Computed values

Formula; Symmetry; Functional; Density of states within about 0.2 eV of the Fermi energy [states/eV per atom]; G_VRH [GPa]; E_VRH [GPa]; C11 [GPa]; C12 [GPa]; C13 [GPa]
Nb3Ru4Zn; R-3m; DFT (PBEsol); 0.539; 95.17; 253.3; 379.7; 181.2; 184.2